- NiAs-type MgTe (space group P63/mmc), Cr dopant on a Mg site (Cr_Mg), 1 in 24: PBEsol+SOC net μ_spin per cell 4.005 Bohr magnetons, largest single-site spin moment (m_max) 3.624 Bohr magnetons, maximum magnitude of the site-projected orbital moment 0.013 Bohr magnetons